DFT results

diamond cubic Si (Fd-3m), S on Si's site next to interstitial O, charge +1, spin 1/2, about C1 symmetry, nucleus: Si with 4 Si at 2.35 to 2.36 Å, 3.65 Å from the atom with the most spin by r²SCAN on HSE06 geometries (remark: the isotropic part lacks core polarization) => isotropic ²⁹Si hyperfine coupling a -31.7 MHz, axial ²⁹Si hyperfine coupling b (A∥ = a + 2b) -2.33 MHz